Computed values

Formula, Symmetry, Case, Method, Remark, Result
"Br-doped ZnSe (F-43m, 6.25% of Se sites substituted, 1.4×10²¹ cm⁻³)", -, "periodic dopants in charge state q = 0, undoped lattice parameters from r2SCAN, w/o SOC", LAK on r²SCAN geometries, the same calculation in HSE06 missed its lab check, rise of the absorption edge (undoped host with as many electrons in rigid bands) 1.385 eV; optical effective mass (undoped host with as many electrons in rigid bands) 0.412 m_e; unscreened plasma energy (undoped host with as many electrons in rigid bands) 2.14 eV
ferroelectric Pca2_1 Hf0.5Zr0.5O2(001) film sandwiched between Ti-terminated TiN(111) electrodes under short-circuit conditions, -, "8 cation planes thick, ordered alloy, rock-salt TiN strained to fit the film, abrupt single-domain model, polarization counted from cubic fluorite, with 1/2 O added and 1/2 H added for each outermost cation at its top interface, polarized away from the top interface", LDA on r²SCAN+rVV10 geometries, not checked against measurements; the film became distorted at an interface; the reference film became distorted at an interface; includes any change in the interface's reconstruction, "energy change from the stoichiometric interface (relative to O2 and H2 at 0 K, uncorrected) -6.22 eV per OH added"
"coherent, periodic (111) multilayer of perovskite-phase BaTiO3 and BaZrO3", -, "repeat unit of 2 then 2 cation planes, zero applied stress, P1 symmetry, axes a ≤ b ≤ c of the pseudocubic cell", PBEsol, "the same calculation in r2SCAN+rVV10 missed its lab check; functionals disagree on whether it's polar; the cell is polar, so this may be a frozen ferroelectric's response", soft-mode frequency along a 43 cm-1; soft-mode frequency along b 43 cm-1; soft-mode frequency along c 43 cm-1; soft-mode share of the ionic permittivity along a 0.94; soft-mode share of the ionic permittivity along b 0.36; soft-mode share of the ionic permittivity along c 0.16
Ru, P63/mmc, "Si-H pair (Si on Ru's site and interstitial H), 96-site supercell, 3.55 Å apart, sharing 2 host neighbours, H beside 6 Ru", r2SCAN, -, shortest H-Ru distance 1.92 Å
"hydroxylated α-cristobalite SiO2(101) (single silanols, 4.9 OH/nm²)", -, "C atom (in C4H15HfN2O3Si; bonded to 3 H and N; C-N 1.45 Å) of the adsorbed product of the step Hf-O-H* + SiH(NMe2)3 → Hf-O-SiH(NMe2)2* + HNMe2 (earlier: HfCl4 binds at O-H and loses Cl as HCl, then H2O replaces the grafted group's Cl with OH, releasing HCl (three times)), surface concentration Γ = 0.61 nm⁻²", HSE06 ΔSCF on r²SCAN+rVV10 geometries, not checked against measurements; the product may have lower forms, core-level C 1s binding-energy shift (relative to C bonded to 3 H and N in gaseous SiH(NMe2)3) -0.12 eV
the Σ99 (771)[1-10] symmetric tilt grain boundary in rock-salt MgO, -, -, r2SCAN, "from thin grains and few k-points, so it can be tenths of an eV off; a lower structure may exist; may depend on the cell's size", theoretical band gap 4.67 eV
one additional Ar atom incorporated in an amorphous TaN matrix, -, "in one cell, at the most stable site, with nearby atoms N 2.54, Ta 2.62, N 2.71, Ta 2.77, N 2.79, N 2.80, Ta 2.85, N 2.91, Ta 3.34 Å away", r2SCAN, "a most stable site has a host atom moved to another place, and a lower one may have been missed; a learned potential made the glass", Bader charge of Ar -0.06 e; rough partial volume of Ar 11.1 Å³; largest displacement of a host atom (one of N) 2.37 Å
(0001)-oriented β-Si3N4 with surface concentrations of 6.0 × 10¹⁴ OH/cm² and 6.0 × 10¹⁴ NH/cm², -, "surface O atom (bonded to Si, and to Ti of the adsorbate; accepting an H bond from N; 0.1 Å above the adsorbate-free surface's top heavy atom) beside reacted Ti(NMe2)4 (turned into C8H25N4Ti (with H from the slab, on O)), surface concentration Γ = 0.67 nm⁻²", r²SCAN+rVV10, "the surface is metastable, as it has a lower form; other products may be lower", bond length O-Si 1.60 Å; bond length O-Ti (to the adsorbate) 2.10 Å; hydrogen-bond length from H to its acceptor (accepted from N) 1.84 Å
intermediate in the aqueous cleavage of the Si-O bond of SiH(CH3)2-OSiH3 (a cluster model of a silylated oxide or low-k film) by water (helped by H3PO4), -, "3 further explicit waters, etchant at 1 mol/L, associative path; at this point: adduct", B3LYP-D4/C-PCM, -, Si-O distance (bond to the leaving group) 1.952 Å
low-density amorphous InGaZnO4 (4.75 g/cm³), -, "O atom (of a hydroxyl; neighbours Zn at 1.98 Å (which has 4 O), Zn at 2.10 Å (3 O), In at 2.54 Å (6 O); H at 0.966 Å; 0.97 Å from the defect) at interstitial H (charge -1; as a hydroxyl; nearest metals Zn at 2.6 Å, Zn at 2.7 Å, In at 3.0 Å, Ga at 3.5 Å and In at 3.8 Å)", HSE06 ΔSCF on r²SCAN geometries, "a learned potential made the glass; the structure isn't a minimum in HSE06; metals trap two of the electrons, and in HSE06 such forms are almost never as stable as charge +1; includes a lasting rearrangement of the glass; without the cell's charged background, about 0.2 eV higher per unit of positive charge", core-level O 1s binding-energy shift (relative to its element's mean in the defect-free film) 1.37 eV
aluminium nitride, P63mc, "Ni replacing Al at a mixed edge–screw threading dislocation with an a+c Burgers vector, 1/3⟨11-23⟩ dislocation on (1-100), line parallel to [0001], energetically preferred core among those found, defect–defect distance along the line 10.0 Å", HSE06 on r²SCAN geometries, the same calculation in r2SCAN missed its lab check in Si; may not be converged with the cell's size, "binding energy to the dislocation (positive if they attract, Fermi level 1.35 eV above the valence band) 1.77 eV; binding energy to the dislocation (positive if they attract, Fermi level 4.15 eV above the valence band) 2.32 eV"
reaction HfBr4* + SiCl3* → HfBr3* + SiBrCl3* on HfSi(210) with Si termination (axis convention b < c < a), -, -, harmonic transition-state theory on optB88-vdW//rev-vdW-DF2, "the same calculation in rev-vdW-DF2 missed its lab check on barriers; only an estimate, as no saddle converged", "log10 of the forward rate constant in s⁻¹ (200 °C, per site at unit coverages) -9.9; log10 of the forward rate constant in s⁻¹ (300 °C, per site at unit coverages) -5.7; log10 of the forward rate constant in s⁻¹ (400 °C, per site at unit coverages) -2.8; log10 of the backward rate constant in s⁻¹ (300 °C, per site at unit coverages) 13.1"
distorted cubic TaN(100) without adsorbates, -, "C atom (bonded to 3 H and Al, and to Ta of the surface) of intact adsorbed AlMe2Cl, surface concentration Γ = 0.65 nm⁻²", r²SCAN ΔSCF on r²SCAN+rVV10 geometries, "not checked against measurements; the thin slab distorts; the surface is metastable, as it has a lower form; the slab is probably too thin, so it may be 0.4 eV off", "core-level C 1s binding-energy shift (relative to C bonded to 3 H and Al in gaseous AlMe2Cl, after adding the adsorbate-free surface's work function) -1.98 eV; initial-state part of the C 1s shift (relative to C bonded to 3 H and Al in gaseous AlMe2Cl, after adding the adsorbate-free surface's work function) 0.31 eV; final-state (screening) part of the C 1s shift (relative to C bonded to 3 H and Al in gaseous AlMe2Cl, after adding the adsorbate-free surface's work function) -2.29 eV"
carbon-doped oxide (SiCOH) with one CH3 per Si (amorphous Si22C22O33H66 model), -, "reaction Si-O + H2S → Si-SH + H-O of one molecule with one Si-O bond, at the transition state for one 1.63 Å bond selected for low TS energy, attacked Si coordinated to 3 O and 1 C, leaving O to 2 Si at 132° to that bond", r²SCAN+rVV10, the glass is a bond-switching model, distance from the attacked Si to the leaving O 1.94 Å; distance from the attacked Si to the molecule's S 2.37 Å; distance from the molecule's S to the transferred H 2.20 Å; distance from the leaving O to the transferred H 0.98 Å
CH3CH(CH3)OH adsorbate on Pt(111), -, -, r²SCAN+rVV10//rev-vdW-DF2, the same calculation in rev-vdW-DF2 missed its lab check on binding energies, harmonic free energy of adsorption at 10 Pa (200 °C) 0.27 eV; harmonic free energy of adsorption at 10 Pa (300 °C) 0.52 eV; harmonic free energy of adsorption at 10 Pa (400 °C) 0.76 eV
"near-interface Ga dangling bond (three N neighbours) with an extra Cl, SiO2 on polar-face GaN", -, "0.6 Å from the SiO2/Ga-face GaN(0001) interface (interface 1), on the GaN side", HSE06, one site in one model; one charge is only metastable; a lower structure may be missing; the passivant also bonds to other atoms; this method missed its lab check, transition level above valence band of GaN (+2/+1) -0.02 eV
AlN in the NaCl (B1) structure containing 4.17% beryllium and 4.17% silicon on the metal sites, -, "0 GPa, Al44Be2Si2N48 quasirandom supercell, single configuration", r²SCAN+rVV10, -, volume per cation site 16.26 Å³
"ZnO, layered hexagonal, buckling suppressed by constraint, Ca dopant on 41.7% of cation sites", -, "0 GPa, Zn28Ca20O48 quasirandom supercell, single configuration", HSE06 on r²SCAN+rVV10 geometries, not checked against measurements, highest filled level relative to the wurtzite phase's (aligned at the anions) 0.20 eV; lowest empty level relative to the wurtzite phase's (aligned at the anions) 0.07 eV
gallium mononitride, -, "nitrogen self-interstitial next to manganese replacing gallium, charge 0, spin 5/2, about C1 symmetry, nucleus: Ga with 4 N at 1.93 to 1.96 Å, 3.1 Å from the atom with the most spin", PBEsol on HSE06 geometries, a state with opposed spins is lower; not HSE06's ground state, quadrupole coupling eQVzz/h of ⁶⁹Ga 6.23 MHz; net spin on the atom (in its Voronoi cell) 0.009 electrons
non-crystalline In–Ga–Zn oxide with [In]:[Ga]:[Zn] = 1:4:1, -, "O atom (bonded to 1 In and 2 Ga at 1.81 to 2.09 Å), melt-quench model no. 5, without defects", r²SCAN with semicore states, such values missed their lab check; a learned potential made the glass, quadrupole coupling C_Q of ¹⁷O 5.18 MHz
niobium(III) nitride, P-6m2, "osmium impurity atoms dissolved, rich limits from the elemental reference phases or the onset of spontaneous vacancy formation, neglecting secondary compound phases", r2SCAN, this method missed its lab check; may not be converged with the cell's size; this route is in doubt, "equilibrium activation energy of diffusion by N vacancies, from its most stable site (Nb-rich) 7.18 eV; equilibrium activation energy of diffusion by N vacancies, from its most stable site (N-rich) 15.15 eV"
"AbC CbA-derived ZrSSe/SnSe2 bilayer with the upper ZrSSe layer translated by 5/12 of the long diagonal, Se-Zr-S from the bottom", -, "commensurate cell strained to a common lattice, A/B/C lettering from the lowest plane up, upper case for anions, AbC AcB at a shift of 1/3", r²SCAN+rVV10, not checked against measurements, energy relative to AbC AcB stacking 5.90 meV per unit cell; interlayer spacing between the facing atomic planes 3.241 Å; electrostatic potential step (vacuum above minus below) 89.8 mV
(2×1)-reconstructed Si(100) surface with each dimer atom capped by a single H, -, "band of the umbrella of CH3 bonded to C (4 modes per cell) at the reacting site after the step Si-H* + Ir(acac)3 → Si-Ir(acac)2* + Hacac, A_cell = 1.2 nm²", PBEsol, not checked against measurements; the product may have lower forms, "infrared intensity (per cell, field normal to the surface) 1.5 km/mol"
tantalum(IV) carbide, Fm-3m, "free-standing (111) slab, 0.39 nm thick,, 3 atomic layers, Ta-terminated on both sides, T = 300 K, transport along [10-1]", r2SCAN, not checked against measurements, ballistic conductance per width (Fermi level shifted by -0.2 eV) 5.51 G₀/nm; ballistic conductance per width (Fermi level shifted by -0.1 eV) 4.14 G₀/nm; ballistic conductance per width (Fermi level shifted by +0.1 eV) 2.93 G₀/nm; ballistic conductance per width (Fermi level shifted by +0.2 eV) 4.15 G₀/nm
clean Mo(110), -, "band of the rock of CH3 bonded to C (mixed with the twist of CH2 bonded to C and three Mo; the lower in wavenumber of 2 such; one mode per cell) at the reacting site before the step Et* + H* → C2H6 (earlier: C2H6 dissociates at a bond to H), A_cell = 1.1 nm²", PBEsol, such values missed their lab check in r2SCAN+rVV10, harmonic wavenumber 910 cm-1
zinc-blende GaP, F-43m, "Cd on Ga's site next to a vacancy of Ga, charge -2, atom: Cd with 4 P at 2.50 to 2.76 Å, part of the defect", r2SCAN, -, Bader charge of Cd (ground state) 0.63 e
amorphous In-Zn oxide (In:Zn = 1:2), -, "In atom (bonded to 5 O; 3.88 Å from the defect) at an O vacancy (charge 0; the missing O was bonded to 1 In and 3 Zn; nearest metals Zn at 1.5 Å, Zn at 1.7 Å, Zn at 1.8 Å, In at 2.8 Å and In at 2.9 Å)", r2SCAN, "such values missed their lab check, which had only other elements; a learned potential made the glass", quadrupole coupling C_Q of ¹¹⁵In 161 MHz; field-gradient asymmetry η 0.66
product complex of the gas-phase ligand exchange MoCp2Cl2 + Si2H6 → MoHCp2Cl + SiH3SiH2Cl, -, spin-zero state, PBE0-D3(BJ)//ωB97X-D3(BJ), not checked against measurements, enthalpy at 298 K relative to the separated reactants -71.1 kJ/mol
the reaction Hf(NH)Cl3* → Hf(NH)Cl2* + Cl* on Hf/N-terminated HfN(100), -, -, optB88-vdW//rev-vdW-DF2, the same calculation in rev-vdW-DF2 missed its lab check, activation barrier from the adsorbed reactant 0.88 eV
substitutional F on the O site in amorphous In-Ga-O (In:Ga = 3:1), -, "mean over 4 sites with 3 In around the defect's anion, Fermi level at the conduction band minimum, against ½F2 and ½O2", HSE06, a learned potential made the glass; not checked against measurements; some sites trap no further electrons, formation energy (charge +1) -1.39 eV
the aqueous equilibrium [WO2(C2O4)(OH)(H2O)]⁻ + C2H2O4 ⇌ [WO2(C2HO4)(C2O4)(H2O)]⁻ + H2O, -, "ligand, in any protonation state: oxalate", PBE0-D3(BJ)/SMD//B3LYP-D4 with 12 explicit outer waters, "not checked against measurements, and ωB97M-V/SMD's mean absolute error on binding constants is 2.5 log units; a structure keeps a stray imaginary mode; a species may have a lower form", log10 of the equilibrium constant at 25 °C -8.1
transition state of the gas-phase ligand exchange Ti(N(CH3)2)4 + SiH2Cl2 → TiH(N(CH3)2)3 + SiHCl2N(CH3)2, -, "singlet channel, step 2 out of 2", ωB97X-D3(BJ), -, Si-N distance (bond that the reaction forms) 1.73 Å; Si-N Mayer bond order (bond that the reaction forms) 1.04